DFT (r2SCAN) run on Ru2PtGa4 (#139), 99Ru Mössbauer spectrum finished: Ru IS vs. Ru metal = -0.62 mm/s, nuclear quadrupole coupling constant of ruthenium = 0.39 mm/s, main component V_zz of the EFG tensor at Ru = 5.08 ×10²¹ V/m², η_Q(Ru) = 0.31
DFT (r2SCAN) run on LaRuZn3 (P21/m), 99Ru Mössbauer spectrum finished: Ru IS vs. Ru metal = -0.41 mm/s, nuclear quadrupole coupling constant of ruthenium = 0.77 mm/s, main component V_zz of the EFG tensor at Ru = 9.98 ×10²¹ V/m², η_Q(Ru) = 0.51
DFT (r2SCAN) run on TaNbRuPt (#47), 99Ru Mössbauer spectrum finished: Ru IS vs. Ru metal = -0.07 mm/s, nuclear quadrupole coupling constant of ruthenium = 0.12 mm/s, main component V_zz of the EFG tensor at Ru = 1.58 ×10²¹ V/m², η_Q(Ru) = 0.56
DFT (r2SCAN) run on Mg2RuPt9 (P4/mmm), 99Ru Mössbauer spectrum finished: Ru IS vs. Ru metal = -0.45 mm/s